compound  symmetry  case  method  remark  density of states within about 0.4 eV of the Fermi level [states/eV per atom]
NiCo<sub>2</sub>W  P4/mmm  point defect Fe<sub>Ni</sub>, on 1 of 8 sublattice sites  HISS  doubtful: the average over energy may be far from the value at the Fermi level itself, and can even change the other way  0.359